Computed values

Compound  Symmetry  Case  Method  Remark  Result
Ga3B3NAs5  P2  neutral As vacancy (site 1 of 3), 24-atom cell, from the pure elements  LDA  doubtful: it includes the strain energy of another functional's geometry  formation energy E_f 0.7 eV
SbS2  -  Te substituting for S (next to 1 Sb) in a sheet, 1 in 20  BLYP+D3  doubtful: the cells may differ in a second way, such as a distortion that only some of them made, so their differences needn't come from the stated change  E_vac − E_CBM 3.0 eV
zinc-blende InAs  -  substitutional Pt on the In site, sublattice concentration 1/16  BLYP  doubtful: it includes the strain energy of another functional's geometry  substitution energy 1.2 eV
anti-NiAs-type NbN  -  substitutional Pd on the Nb site, sublattice concentration 1/18  PBEsol  -  density of states N(E) averaged over approximately EF ± 0.4 eV 0.247 states/eV per atom
CsMg2Cd2As3  P4mm, No. 99  neutral As vacancy (next to 4 Mg), 32-site supercell  HSE06  -  calculated width of the largest electronic gap close to EF 1.111 eV; calculated E_gap (HOMO-LUMO) 0.000 eV
MgBeGe2P4  C2, No. 5  -  HSE06  -  calculated band gap 2.0 eV
ScTi4Rh5  P4/mmm, No. 123  (101) surface, film thickness 11.7 Å  r2SCAN  -  density of states N(E) averaged over approximately EF ± 0.2 eV 0.742 states/eV per atom
Ti4CO  I41md, No. 109  -  SevenNet-0 (machine-learned potential)  -  E_form -1.2 eV atom⁻¹
SrSn2Te3  P-3m1, No. 164  (11-20) surface, film thickness 11.3 Å  revTPSS  -  E_vac − E_CBM 3.5 eV
Pb3Sn3Se2Te4  P-1, No. 2  neutral interstitial Sn, 36-site supercell  PBEsol  -  greatest distance moved by any host atom 1.385 Å
ZrTi2N4  Cmcm, No. 63  -  HSE06  -  density of states N(E) averaged over approximately EF ± 0.4 eV 0.033 states/eV per atom
Sc2CrF8  C2/m, No. 12  (110) surface, film thickness 15.3 Å  r2SCAN  -  largest local magnetic moment (spin contribution) 3.277 μB